First-principles data

When a surface O atom (bonded to 2 Ga, and to Ga of the adsorbate; 1.7 Å below the adsorbate-free surface's top heavy atom) beside the adsorbed product of the step O-H* + GaMe3 → O-GaMe2* + CH4 on hydroxylated β-Ga$_2$O$_3$(010) at a terminal OH coverage of 5.8 nm⁻² and a bridging OH coverage of 5.8 nm⁻² (surface coverage 0.73 nm⁻²) is calculated with r2SCAN+rVV10 (remark: the product may have lower forms), the smallest bonded O–Ga distance is 1.87 Å, the maximum bond distance r$_{max}$(O–Ga) is 1.91 Å and the interatomic distance of the O-Ga bond (substrate to adsorbate) is 1.93 Å. We ran r2SCAN+rVV10 on a surface O atom (bonded to 3 Ga; 2.6 Å below the adsorbate-free surface's top heavy atom) beside intact adsorbed AlMe2Cl on amorphous InGaZnO4 with 6.9 OH per nm² (coverage 0.86 per nm²) (remark: one small patch, and a learned potential made the glass; the surface is metastable, as it has a lower form; a bond of the surface opens) and found that its smallest bonded O–Ga distance is 1.85 Å and its maximum bond distance r$_{max}$(O–Ga) is 2.05 Å.